Computed values

## argutite (germanium dioxide), yttrium substituting for germanium (YGe), charge state 0, total spin 1/2, point group approx. Cs
r²SCAN on HSE06 geometries results
total spin-up minus spin-down population of the Ge atoms: -0.04 electrons
total spin-up minus spin-down population of the O atoms: 1.04 electrons
total spin-up minus spin-down population of the Y atoms: -0.01 electrons

## zinc blende SiGe, tantalum substituting for silicon (TaSi), ordered alloy, q = -1, S = 1, approximately Td symmetry
PBEsol on HSE06 geometries results
total spin-up minus spin-down population of the Ge atoms: 0.50 electrons
total spin-up minus spin-down population of the Si atoms: 0.39 electrons
total spin-up minus spin-down population of the Ta atoms: 1.11 electrons

## diamond cubic Si (Fd-3m), Ge on Si's site next to Te on Si's site, charge +1, spin 1/2, about C3v symmetry
r²SCAN on HSE06 geometries results
remark: probably depends on the cell's size; sensitive to the k-mesh
total spin-up minus spin-down population of the Ge atoms: 0.09 electrons
total spin-up minus spin-down population of the Si atoms: 0.90 electrons
total spin-up minus spin-down population of the Te atoms: 0.01 electrons